Crystal & Space group & Case & Method & N(E) within ~0.4 eV of E$_F$ [states/eV per atom] & Degree of spin polarisation around E$_F$ [%] & net spin magnetisation per cell [μ_B] & Largest on-site spin moment [μ_B] \\
\hline
L12 CrPt$_3$ & Pm-3m & point defect $\mathrm{Mg_{Cr}}$, substitution level 1/8 & DFT (r2SCAN) & 1.078 & 45.41 & 20.85 & 3.175 \\